r²SCAN predicts that AlGe7Ti4 (I-4m2, #119) has a modulus of rigidity of 88.4 GPa, an E-modulus of 213 GPa, a ν of 0.20, a density of 6.32 g/cm^3, a K of 118 GPa and an elastic anisotropy index Aᵁ of 0.16.

r2SCAN+U gives F3Mn2O (Imma, #74) a modulus of rigidity of 41.8 GPa, an E-modulus of 113 GPa, a ν of 0.35, a density of 4.24 g/cm^3, a K of 125 GPa and an elastic anisotropy index Aᵁ of 1.5.

r2SCAN+U+rVV10 gives Cl8Fe7O18Sb10 (P-1, #2) a modulus of rigidity of 14.8 GPa, an E-modulus of 38.8 GPa, a ν of 0.31, a density of 4.77 g/cm^3, a K of 30.7 GPa and an elastic anisotropy index Aᵁ of 6.2.

r²SCAN predicts that Ag2Al4LaSi (P4/nmm, #129) has a modulus of rigidity of 49.0 GPa, an E-modulus of 125 GPa, a ν of 0.27, a density of 5.24 g/cm^3, a K of 90.8 GPa and an elastic anisotropy index Aᵁ of 0.30.

r²SCAN predicts that GeO2 (I-42d) has a modulus of rigidity of 19.1 GPa, an E-modulus of 46.8 GPa, a ν of 0.22, a density of 3.62 g/cm^3, a K of 27.5 GPa and an elastic anisotropy index Aᵁ of 0.90. Measurements on GeO2 (amorphous) find a Poisson's ratio of 0.214 (glass). Measurements on GeO2 (amorphous, vitreous) find a Young's modulus of 43.3 GPa (298 K). Measurements on GeO2 (phase not stated) find a density of 4.25 g/cm³. Measurements on GeO2 (rutile structure, P42/mnm) find a shear modulus of 150.8 GPa (298 K, isotropic average). Measurements on GeO2 (tetragonal, P42/mnm) find a bulk modulus of 259 GPa.

r²SCAN predicts that Ge3PRh6Zr (P-6m2, #187) has a modulus of rigidity of 85.0 GPa, an E-modulus of 226 GPa, a ν of 0.33, a density of 9.83 g/cm^3, a K of 218 GPa and an elastic anisotropy index Aᵁ of 0.06.

r²SCAN gives Ga2Mn6N (P4/mmm, #123) a modulus of rigidity of 59.7 GPa, an E-modulus of 146 GPa, a ν of 0.22, a density of 6.54 g/cm^3, a K of 87.1 GPa and an elastic anisotropy index Aᵁ of 0.09.

r²SCAN gives In3PdPtSc3 (P-6, #174) a modulus of rigidity of 44.4 GPa, an E-modulus of 115 GPa, a ν of 0.30, a density of 7.99 g/cm^3, a K of 94.5 GPa and an elastic anisotropy index Aᵁ of 0.18.

r2SCAN+rVV10 predicts that CrCu2Se4 (I-42m, #121) has a modulus of rigidity of 19.1 GPa, an E-modulus of 47.8 GPa, a ν of 0.25, a density of 5.39 g/cm^3, a K of 28.1 GPa and an elastic anisotropy index Aᵁ of 1.4.

r2SCAN+rVV10 predicts that MnPt3Se8 (R-3m) has a modulus of rigidity of 20.3 GPa, an E-modulus of 52.1 GPa, a ν of 0.28, a density of 7.83 g/cm^3, a K of 30.5 GPa and an elastic anisotropy index Aᵁ of 5.1.

r²SCAN predicts that AlMg2Rh4Si (P4/mmm, #123) has a modulus of rigidity of 103 GPa, an E-modulus of 260 GPa, a ν of 0.27, a density of 7.96 g/cm^3, a K of 187 GPa and an elastic anisotropy index Aᵁ of 0.03.

r²SCAN predicts that GaMg6Sn (P4/mmm, #123) has a modulus of rigidity of 27.5 GPa, an E-modulus of 68.9 GPa, a ν of 0.26, a density of 3.28 g/cm^3, a K of 46.9 GPa and an elastic anisotropy index Aᵁ of 0.03.

r²SCAN predicts that As3GeRh4 (Pm, #6) has a modulus of rigidity of 73.9 GPa, an E-modulus of 194 GPa, a ν of 0.32, a density of 9.53 g/cm^3, a K of 175 GPa and an elastic anisotropy index Aᵁ of 0.27.

r²SCAN predicts that Ag2Al7 (P-31m, #162) has a modulus of rigidity of 37.9 GPa, an E-modulus of 100 GPa, a ν of 0.33, a density of 4.59 g/cm^3, a K of 96.2 GPa and an elastic anisotropy index Aᵁ of 0.64.

r2SCAN+rVV10 predicts that C16H18CuO10 (P-1, #2) has a modulus of rigidity of 7.7 GPa, an E-modulus of 20.4 GPa, a ν of 0.32, a density of 1.77 g/cm^3, a K of 14.5 GPa and an elastic anisotropy index Aᵁ of 7.5.

r²SCAN gives LaPtGa6 (P4/mmm) a modulus of rigidity of 35.3 GPa, an E-modulus of 94.2 GPa, a ν of 0.33, a density of 8.21 g/cm^3, a K of 93.8 GPa and an elastic anisotropy index Aᵁ of 0.10.

r2SCAN+rVV10 predicts that HgO4U (Cmmm, #65) has a modulus of rigidity of 25.4 GPa, an E-modulus of 69.3 GPa, a ν of 0.37, a density of 9.21 g/cm^3, a K of 66.5 GPa and an elastic anisotropy index Aᵁ of 16.

r²SCAN gives Cr30P19Zr2 (P-6, #174) a modulus of rigidity of 102 GPa, an E-modulus of 237 GPa, a ν of 0.16, a density of 5.91 g/cm^3, a K of 114 GPa and an elastic anisotropy index Aᵁ of 0.13.

r²SCAN predicts that CuGaRuZn (Pmmm, #47) has a modulus of rigidity of 70.5 GPa, an E-modulus of 187 GPa, a ν of 0.32, a density of 9.51 g/cm^3, a K of 177 GPa and an elastic anisotropy index Aᵁ of 2.1.

r²SCAN predicts that TiMoGaC (P-3m1) has a modulus of rigidity of 121 GPa, an E-modulus of 297 GPa, a ν of 0.22, a density of 7.00 g/cm^3, a K of 178 GPa and an elastic anisotropy index Aᵁ of 0.12.

r²SCAN predicts that Al2SnZr5 (I4/mcm, #140) has a modulus of rigidity of 57.4 GPa, an E-modulus of 145 GPa, a ν of 0.27, a density of 6.08 g/cm^3, a K of 104 GPa and an elastic anisotropy index Aᵁ of 0.43.

r²SCAN gives Co2TaZn (Fm-3m, #225) a modulus of rigidity of 107 GPa, an E-modulus of 272 GPa, a ν of 0.27, a density of 11.8 g/cm^3, a K of 194 GPa and an elastic anisotropy index Aᵁ of 0.57.

r²SCAN predicts that rubidium perbromate (RbBrO4) (Pnma, #62) has a modulus of rigidity of 7.4 GPa, an E-modulus of 19.4 GPa, a ν of 0.31, a density of 3.51 g/cm^3, a K of 17.3 GPa and an elastic anisotropy index Aᵁ of 1.3. When it is measured, the density is 3.68 g/cm³ (298 K).

r²SCAN gives Al11NiY (C2/m, #12) a modulus of rigidity of 36.4 GPa, an E-modulus of 96.8 GPa, a ν of 0.33, a density of 3.45 g/cm^3, a K of 92.7 GPa and an elastic anisotropy index Aᵁ of 0.61.

r²SCAN predicts that Eu5HSn3 (I4/mcm, #140) has a modulus of rigidity of 25.9 GPa, an E-modulus of 63.0 GPa, a ν of 0.22, a density of 6.90 g/cm^3, a K of 36.3 GPa and an elastic anisotropy index Aᵁ of 0.52.

r²SCAN predicts that brannerite-type magnesium metavanadate has a modulus of rigidity of 38.9 GPa, an E-modulus of 95.7 GPa, a ν of 0.23, a density of 3.65 g/cm^3, a K of 30.1 GPa and an elastic anisotropy index Aᵁ of 5.1.

r²SCAN predicts that CuF7KZr (Cmcm, #63) has a modulus of rigidity of 23.6 GPa, an E-modulus of 62.4 GPa, a ν of 0.32, a density of 4.06 g/cm^3, a K of 54.9 GPa and an elastic anisotropy index Aᵁ of 2.3.

r²SCAN predicts that Ag3Zr4 (I4/mmm, #139) has a modulus of rigidity of 42.6 GPa, an E-modulus of 113 GPa, a ν of 0.33, a density of 7.92 g/cm^3, a K of 112 GPa and an elastic anisotropy index Aᵁ of 2.1.

r2SCAN+rVV10 gives C12H11CuIN3S2 (P-1, #2) a modulus of rigidity of 3.5 GPa, an E-modulus of 9.4 GPa, a ν of 0.36, a density of 2.00 g/cm^3, a K of 10.4 GPa and an elastic anisotropy index Aᵁ of 9.4.

r2SCAN+rVV10 predicts that Y3Bi2P (P-3m1) has a modulus of rigidity of 42.2 GPa, an E-modulus of 105 GPa, a ν of 0.25, a density of 7.07 g/cm^3, a K of 69.6 GPa and an elastic anisotropy index Aᵁ of 0.98.

r²SCAN gives Ag2Ca5Ga (I4/mcm, #140) a modulus of rigidity of 15.1 GPa, an E-modulus of 39.4 GPa, a ν of 0.30, a density of 3.45 g/cm^3, a K of 32.9 GPa and an elastic anisotropy index Aᵁ of 0.35.

r²SCAN predicts that AlMn2 (Cmcm, #63) has a modulus of rigidity of 57.8 GPa, an E-modulus of 137 GPa, a ν of 0.18, a density of 5.34 g/cm^3, a K of 71.2 GPa and an elastic anisotropy index Aᵁ of 2.4.